Calculated properties

According to BEEF-vdW, the (101̄0) facet of strontium gold silicide SrAu₆Si in No. 166 (9.7 Å thick film) (remark: doubtful: it includes the strain energy of another functional's geometry) has a surface energy of 0.51 J/m2. According to r2SCAN meta-GGA, the Ba-Ca compound Ba₃Ca in No. 123 has a lattice constant a of 5.020 Å and a lattice constant c of 9.462 Å.